We ran r2SCAN ΔSCF on r2SCAN+rVV10 geometries on a surface Zn atom (bonded to 3 O, and to O of the adsorbate; 1.2 Å below the adsorbate-free surface's top heavy atom) beside reacted EtOH (split into C2H5O (on Zn) and H (on O)) on hydroxylated wurtzite ZnO(0001) surface with 5.6 OH per nm² in bridge sites (coverage = 0.92/nm2) (remark: the slab has an unscreened polarization field; other products may be lower) and found that its ΔBE_final(Zn 2p3/2) vs. substrate peak is 0.18 eV.